Task: estimate the GGA-PBEsol result for ordered Mg0.25Cd0.75S (space group Pmm2, orthorhombic).
Answer: lowest zone-centre optic mode frequency (negative when imaginary) 46.46 1/cm, average electronic part of the relative permittivity 5.642 and long-wavelength index of refraction (isotropic average) 2.375

Task: estimate the GGA-PBEsol result for AgAsS (space group Pnma, orthorhombic).
Answer: lowest zone-centre optic mode frequency (negative when imaginary) 19.98 1/cm

Task: estimate the LDA result for H (space group I4/mmm) (at 1 GPa).
Answer: lowest zone-centre optic mode frequency (negative when imaginary) 244.0 1/cm

Task: estimate the PET-OMAD-S (machine-learned potential) result for ordered In0.75Al0.25Bi (space group R3m, rhombohedral).
Answer: lowest zone-centre optic mode frequency (negative when imaginary) 22.36 1/cm

Q: What does PET-OMAD-S (machine-learned potential) give for IrCuMg4 intermetallic (space group P4/mmm, tetragonal)?
A: The lowest zone-centre optic mode frequency (negative when imaginary) is 108.5 1/cm.

Task: estimate the r²SCAN result for cadmium mercury zinc sulfide (CdHg3ZnS5) (space group R3m, rhombohedral) (pressurized to 2 GPa).
Answer: lowest zone-centre optic mode frequency (negative when imaginary) 13.97 1/cm

Task: estimate the vdW-DF2 result for PtAg3 (space group Pm-3m) (-1% uniaxial strain along [001]).
Answer: lowest zone-centre optic mode frequency (negative when imaginary) 84.00 1/cm

Task: estimate the rVV10 result for HfTi2Te6 (space group P-31m).
Answer: lowest zone-centre optic mode frequency (negative when imaginary) 64.79 1/cm

Q: What does PET-OMat-S (machine-learned potential) give for CoPd3 intermetallic (space group I4/mmm, tetragonal)?
A: The lowest zone-centre optic mode frequency (negative when imaginary) is 132.6 1/cm.

Task: estimate the HSE result for Cs3RbAs4H4 (space group P1, triclinic) (pressurized to 1 GPa).
Answer: lowest zone-centre optic mode frequency (negative when imaginary) 37.85 1/cm

Q: What does GGA-PBEsol give for YScIn2N4 (space group I-4m2)?
A: The lowest zone-centre optic mode frequency (negative when imaginary) is 131.6 1/cm.

Task: estimate the SevenNet-l3i5 (machine-learned potential) result for lanthanum magnesium zinc nitride (La2MgZnN) (space group P4/mmm, tetragonal) (pressurized to 1.5 GPa).
Answer: lowest zone-centre optic mode frequency (negative when imaginary) 21.18 1/cm

Task: estimate the PET-OMat-S+D3(BJ) (machine-learned potential) result for layered lithium niobite.
Answer: lowest zone-centre optic mode frequency (negative when imaginary) 64.81 1/cm

Task: estimate the HSE result for MgScPtRh intermetallic (space group F-43m, cubic).
Answer: lowest zone-centre optic mode frequency (negative when imaginary) 138.9 1/cm

Task: estimate the PET-MAD-S 1.6 (machine-learned potential) result for lithium azide (space group R-3m, rhombohedral).
Answer: lowest zone-centre optic mode frequency (negative when imaginary) 108.2 1/cm

Task: estimate the rVV10 result for AcF2I (space group P-3m1, trigonal) (-0.8% strain applied along the [1-100] axis).
Answer: lowest zone-centre optic mode frequency (negative when imaginary) 34.51 1/cm